We ran PBEsol on PdPt3S8 in C2/m (remark: doubtful: the cell and its end members may not have kept one structure) and found that its ΔH_mix relative to PtS2 (Pnnm) and PdS2 (Pnnm) is 37.1 meV atom⁻¹.